First-principles data

r2SCAN run on a Si vacancy with added 2 H near the interface of HfSiO4 on Si(001), 3.1 Å into the Si from interface 1, the upper (001) face of Si against HfSiO4 (remark: one site in one model; shallow levels aren't counted; includes a wider rearrangement of the stack) finished: stable charge q for EV ≤ EF ≤ EC of Si = 0.00 e
r2SCAN with a full core hole run on amorphous InGaO_x (In/Ga = 1/2), O atom (of a hydroxyl; neighbours In at 2.13 Å (which has 6 O), In at 2.19 Å (5 O), In at 2.30 Å (6 O); H at 1.000 Å; 1.0 Å from the defect) at interstitial H (charge +1; as a hydroxyl; nearest metals Ga at 2.5 Å, In at 2.6 Å, In at 2.6 Å, In at 2.9 Å and In at 2.9 Å), 1 eV broadening, energy scale calibrated to ZnO's measured peak (remark: such values missed their lab check; a learned potential made the glass; includes a lasting rearrangement of the glass) finished: E_onset (O K-edge, σ = 0.25 Mb) = 533.15 eV, normalized first moment of the O K-edge XAS spectrum over 528–548 eV = 539.69 eV, O K-edge NEXAFS peak position (1st of 3) = 534.3 eV, O K-edge NEXAFS peak energy (2nd peak out of 3) = 539.5 eV, O K-edge XANES peak position (peak 3 of 3) = 544.3 eV
HSE06 run on alpha-alumina, Pt substitutional on Al, net spin 1 μB at charge -4 and 0 μB at charge -5 (remark: it has rearranged away from the named sites; one charge is never the lowest (negative U); the same atoms are lower as another defect; an unsure charge correction; one vibration describes it poorly; such values missed their lab check) finished: Huang–Rhys factor S for relaxation in charge state -4 from the geometry of charge state -5 = 39, ħω_eff, charge state q = -4, along the -4/-5 configuration coordinate = 42 meV, Huang–Rhys factor S for relaxation in charge state -5 from the geometry of charge state -4 = 42, ħω_eff, charge state q = -5, along the -4/-5 configuration coordinate = 49 meV, emission FWHM at 0 K for hole capture in charge state -5 = 0.51 eV
r2SCAN+rVV10 run on free-standing (001) slab of antipolar orthorhombic (Pbca) ZrO2 with 6 cation layers, indexed on a 10.1 × 5.3 × 5.1 Å cell, bare, doped with 2 Al for Zr and 1 O vacancy per 53 Å² cell, dopants in the outermost cation layer (remark: this method missed its lab check; the doped film is only metastable with the dopants in the middle; includes a rearrangement of a face with the dopants in the middle) finished: energy change on moving Al from the slab center to the given site (negative if downhill) = -1.133 eV per Al
ωB97X-D3(BJ) run on gas-phase protolysis MoO2(acac)2 + HI → MoO2(acac)I + Hacac, Hacac: acetylacetone (enol), acac: acetylacetonate finished: entropy of activation at 298 K and 1 bar (singlet pathway, from separated reactants) = -162.2 J/(mol K), ΔE_ZPE (singlet TS minus separated reactants) = 12.0 kJ/mol
optB88-vdW//rev-vdW-DF2 run on the reaction N2* → 2 N* on Ir(100) (remark: the same calculation in rev-vdW-DF2 missed its lab check) finished: barrier height from the adsorbed reactant to the transition state = 1.21 eV, transition-state energy referenced to the vapor-phase reactant = 0.52 eV
RPBE//rev-vdW-DF2 run on the reaction Rh(EtCp)(cod)* → Rh(cyclo[CH2CH2CHCHCH2CHCHCH])(EtCp)* + H* on Rh(211) precovered with 11.2 H per nm², 1.78 nm² cell, cod: 1,5-cyclooctadiene (remark: an adsorbate's ring lies on the surface, and has nearly left its metal; the barrier may be too high, as the path starts above the reactants' lowest state; the reactant is unbound in this method, so this means little) finished: barrier height from the adsorbed reactant to the transition state = 1.40 eV
PBEsol on r2SCAN geometries run on AlIr [Pm-3m, #221], vacancy-mediated Li diffusion, on Ir's site, paired with a vacancy of Ir (remark: not checked against measurements; an upper bound; activation energies built on it missed their lab check) finished: barrier to long-range 3D migration = 4.62 eV, peak energy of the highest impurity–vacancy exchange step, measured from the most strongly bound impurity–vacancy pair = 1.77 eV